First-principles data

crystal; system; functional; remark; result
Si(100)-(2×1) with the dangling bond of every dimer atom saturated by one Cl; "surface Si atom (bonded to Cl and 2 Si, and to Cl of the adsorbate; 2.0 Å below the adsorbate-free surface's top heavy atom) beside reacted Cl2 (split into 2 × Cl (on Si)), θ = 0.85 nm⁻²"; r2SCAN ΔSCF on r2SCAN+rVV10 geometries; other products may be lower; "core-level Si 2p3/2 binding energy (from the vacuum level of the adsorbate-free surface, calibrated to one measured line) 106.65 eV; core-level Si 2p3/2 binding-energy shift (relative to the substrate's own line) 1.72 eV; initial-state part of the Si 2p3/2 shift (relative to the substrate's own line) 1.28 eV; final-state (screening) part of the Si 2p3/2 shift (relative to the substrate's own line) 0.44 eV"
a-SiO₂ (4.1 OH/nm²); "Si atom (in C5H15N2Si; bonded to 2 N and C, and to O of the surface) of the adsorbed product of the step O-H* + SiMe2(NMe2)2 → O-SiMe(NMe2)2* + CH4, θ = 0.69 nm⁻²"; HSE06 ΔSCF on r2SCAN+rVV10 geometries; "its lab check passed, but had no case like this; one small patch, and a learned potential made the glass; the surface is metastable, as it has a lower form; the product may have lower forms"; "core-level Si 2p3/2 binding energy (from the vacuum level of the adsorbate-free surface, calibrated to one measured line) 107.09 eV; core-level Si 2p3/2 binding-energy shift (relative to the substrate's own line) -1.82 eV"